DFT results

Crystal	Symmetry	System	Theory	Result
Ga3Al	Pm-3m	-	DFT-r2SCAN	electronic density of states near the Fermi level (within about 0.2 eV) 0.404 states/eV per atom; direction-averaged Drude plasma frequency 12.34 eV; ⟨ρλ⟩ (orientational average) 5.446 10⁻¹⁶ Ω m²
YAg₂RbCl₆	R-3	lattice fixed to that of KAg₂YCl₆	DFT-r2SCAN	minimum optical phonon frequency ω_min at the Γ point (imaginary modes negative) 36.55 cm^-1; average ε∞ 2.793; polarization-averaged long-wavelength refractive index 1.671; signed birefringence (nε − nω) -0.155
ordered Mg₀.₅Hg₀.₅BeTe₂	P3m1	lattice fixed to that of CdHgBe₂Te₄	rSCAN	theoretical electronic band gap 1.17 eV
Ga₂ZrMg	P4/mmm	-	SOGGA	mean atomic volume 17.4 Å³ per atom